Calculated properties

At the DFT-LDA level, an atomically thin sheet of Cl₃Cr (biaxial in-plane strain ε = +3%) shows an electron affinity χ of 5.20 eV.
At the DFT (PBE) level, Pt3NiGe2Si2 in Pm (-0.8% biaxial strain in the (010) plane) shows an atomic volume of 15.3 Å^3/atom.
At the DFT-LDA level, Fe3AlGe in Pm-3m shows a N(E) within ~0.2 eV of EF of 1.141 states/eV per atom, a spin polarisation of the electronic states near the Fermi level of -54.05 % and a largest atomic spin magnetic moment of 1.811 μB.
At the MACE-MPA-0 (machine-learned potential) level, ordered Hf₀.₅Ti₀.₅C in P6̄m2, hexagonal (remark: doubtful: it relaxed to a cell whose proportions differ from the given one's by over 8%; without LO-TO splitting) shows a highest Γ-point phonon frequency of 594 cm-1.
At the DFT (PBEsol) level, tetragonal perovskite O₃SnSr (7.5 GPa) shows a theoretical VBM–CBM gap of 1.99 eV. When O3SnSr (perovskite, Pnma) at ambient pressure is measured, the optical gap is 4.06 eV.
At the GFN1-xTB (tight binding) level, ordered WS₁.₂₅Se₀.₇₅ in P3m1, trigonal (-3% equibiaxial strain in (0001)) shows an E(ε) − E(0) of 23.85 meV/atom and a mean in-plane stress σ∥ (positive = tensile) of -7.606 GPa.
At the DFT (PBE) level, Al₂NiRh in P4/mmm, tetragonal shows a unit cell dimension a of 2.959 Å, a cell parameter along the c axis of 5.871 Å, a D_calc of 6.962 g/cm³, a nearest-neighbor distance averaged over all atoms of 2.539 Å, a shortest Rh–neighbor distance in the first coordination shell of 2.591 Å and a longest Rh–neighbour distance in the first coordination sphere of 2.591 Å.
At the DFT (PBEsol) level, GaRu₂ in P6₃/mmc, hexagonal (constrained to the Ni₂Ga lattice) shows a N(E) within ~0.2 eV of EF of 1.178 states/eV per atom.